[r²SCAN-D4/SMD//B3LYP-D4] Nb-N scission by HF at an oxidized Nb nitride surface (aqueous, cluster model NbO(OH)2-NHNbO(OH)2), with 3 extra explicit water molecules and 1 M etchant, route where the new group first attaches to the metal (remark: this method missed its lab check; the metal has fewer neighbors than in many solids, so may react far more easily than its film; the metal may hold too few waters; ωB97M-V's barriers on metals are below measured ones; forms with a further bridge, which can be much lower, were left out): largest free energy barrier at 25 °C measured from the reactants or any preceding minimum = 35.5 kJ mol⁻¹, log10 of the reaction rate per bond in 1/s from the Eyring equation at 25 °C with 1 M etchant = 6.6
[transition-state theory on rev-vdW-DF2//r²SCAN+rVV10] bare TiN(100) slab, reaction HBpin → C6H12BO2* + H* (by C-H scission, with the H going to the surface's N; HBpin = pinacolborane), 1.16 nm² slab cell, gas phase at 10 Pa (remark: this method missed its lab check on sticking probabilities; the product can fall back, so it assumes a further step that takes 1 s; with estimated vibrations): log10 of the net rate per site in s⁻¹ at 150 °C, for this reaction in the absence of competing ones = -13.6, log10 of the net rate per site in s⁻¹ at 250 °C, for this reaction in the absence of competing ones = -11.6, log10 of the net rate per site in s⁻¹ at 350 °C, for this reaction in the absence of competing ones = -11.8, log10 of the net rate per site in s⁻¹ at 450 °C, for this reaction in the absence of competing ones = -11.9